Computed values

According to r²SCAN+rVV10, triclinic Mg3Ca3Te2O12 (space group P1) has a bulk modulus of 146 GPa. At the r2SCAN level, triclinic Al8CO4N4 (space group P1) shows a volume of 11.1 Å³ per atom. At the r²SCAN+rVV10 level, tetragonal InZn2LiS4 (space group I-4) shows a net magnetic moment of 0.00 μB per atom. At the r2SCAN level, a (01-1)-oriented surface of triclinic Ta4Mg5O15 (space group P1) shows a surface energy of 1.11 J/m².